When the band of the O-H stretch of OH bonded to Si (2 modes per cell) at the reacting site before the step O-H* + Si(nPr)Cl3 → O-Si(nPr)Cl2* + HCl on OH-terminated amorphous SiO2 (4.1 OH nm⁻²) (cell area 1.5 nm²) is calculated with r2SCAN+rVV10 (remark: not checked against measurements; one small patch, and a learned potential made the glass), the infrared intensity (per cell, field normal to the surface) is 65 km/mol.
When the band of the Si-H stretch of SiH bonded to three Si (one mode per cell) at the reacting site after the step SiH3* → SiH* + H2(g) (at two bonded surface atoms (Si-SiH3 and Si-H)) on otherwise hydrogen-covered silicon (110) face (cell area 1.3 nm²) is calculated with DFT (PBEsol) (remark: not checked against measurements; the product may have lower forms; rough, from few k-points), the infrared intensity (per cell, summed over both in-plane directions) is 62 km/mol.
When the band of the N-H stretch of hydrogen-bonded NH2 bonded to two Si (the lower in wavenumber of 2 such; one mode per cell) at the reacting site before the step N-MoF5* + NH3 → N-MoF4(NH2)* + HF (earlier: MoF6 binds at N-H and loses F as HF; one surface proton had also moved) on (0001)-oriented β-Si3N4 with 6.0 NH2 and 6.0 NH surface species per nm² (cell area 1.5 nm²) is calculated with DFT (PBEsol) (remark: not checked against measurements; rough, from few k-points), the infrared intensity (per cell, summed over both in-plane directions) is 1700 km/mol.